Computed values

LaZn₄Ga₂ [Cmmm] | DFT-r2SCAN | elastic constant C11 138 GPa | elastic constant C12 66.8 GPa | elastic constant C13 38.9 GPa | elastic constant C22 109 GPa | elastic constant C23 63.2 GPa | elastic constant C33 141 GPa